Compound & Symmetry & observed & Method & Formation energy [eV per atom] \\
\hline
tetragonal Nb₅Bi & P4₂/mmc, tetragonal & - & r2SCAN & -0.05 \\
monoclinic Nd₅Ga₂ & C2/c, monoclinic & - & r2SCAN & -0.38 \\
orthorhombic AgInSnS₄ & Imma, orthorhombic & - & r2SCAN & -0.56 \\
monoclinic BaWN₃ & C2/m, monoclinic & - & r2SCAN & -0.79 \\
α-cobalt(II) iodide & P-3m1, trigonal & formation enthalpy = -88.7 kJ/mol (298 K) & r²SCAN+rVV10 & -0.24 \\
LaInO & P4/nmm & - & r2SCAN & -2.24 \\
orthorhombic YGe₂ & Cmmm, orthorhombic & - & PBEsol & -0.66 \\
rhombohedral CdInSbTe & R3m, rhombohedral & - & r2SCAN & -0.39 \\
orthorhombic Sr₂BiVO₆ & Cmc2₁, orthorhombic & - & r2SCAN & -2.69 \\
KZnSb & P63/mmc & - & r²SCAN+rVV10 & -0.50 \\
orthorhombic CdAsP & Pna2₁, orthorhombic & - & r2SCAN & -0.15 \\
A-site-ordered perovskite YCu₃Mn₄O₁₂ & - & - & r²SCAN+U & -1.86 \\
trirutile-type nickel tantalate & - & - & r²SCAN+U & -2.79 \\
hexagonal InAlO₃ & P6₃/mmc, hexagonal & - & HSEsol & -2.45 \\
hexagonal ordered GaTe₀.₂₅Se₀.₇₅ & P6₃mc, hexagonal & - & r²SCAN+rVV10 & -0.59 \\
orthorhombic PrPt & Cmcm, orthorhombic & formation enthalpy = -206.9 kJ/mol (298 K, high temperature calorimetry) & r2SCAN & -1.23 \\